Calculations on La3Ti2AlO9 (P-3m1) with SevenNet-0 (machine-learned potential) yield a Γ-point frequency of the computational cell's topmost phonon branch of 722.8 cm⁻¹.

Calculations on SbAsP2 (P1) with PBE+D3(BJ) yield a Γ-point frequency of the computational cell's topmost phonon branch of 335.2 cm⁻¹ and an energy relative to the composition-weighted average of AsP and SbP in their Cmc21 forms of 17.06 meV atom⁻¹.

With r²SCAN, we obtain for La2Pt2BiSb (P-4m2) a Γ-point frequency of the computational cell's topmost phonon branch of 162.6 cm⁻¹ and an energy relative to the composition-weighted average of LaPtBi and LaPtSb in their F-43m forms of 0.536 meV atom⁻¹.

Calculations on cubic PbZrO3 with MACE-MPA-0 (machine-learned potential) yield a Γ-point frequency of the computational cell's topmost phonon branch of 792.5 cm⁻¹.

Calculations on ordered YbSe0.5S0.5 (P4/mmm) with GGA-PBE yield a Γ-point frequency of the computational cell's topmost phonon branch of 203.7 cm⁻¹.

Calculations on LiAgBa2F6 (Fm-3m) with SevenNet-l3i5 (machine-learned potential) yield a Γ-point frequency of the computational cell's topmost phonon branch of 481.9 cm⁻¹.

Calculations on rocksalt KF with PET-MAD-S 1.6 (machine-learned potential) yield a Γ-point frequency of the computational cell's topmost phonon branch of 222.5 cm⁻¹.

Calculations on Pd3Hg (P63/mmc) with DFT-LDA yield a Γ-point frequency of the computational cell's topmost phonon branch of 207.7 cm⁻¹.